Simulation summary

formula & symmetry & method & optical permittivity ε$_{opt}$ & refr. index & birefringence Δn & normal-incidence reflectance below the band gap & electronic polarizability volume [Å³ per formula unit] \\
\hline
orthorhombic Ca$_{3}$BCNCl$_{2}$ & Pnma & hybrid DFT (HSE06) & 3.82 & 1.95 & 0.172 & 0.104 & 17.2 \\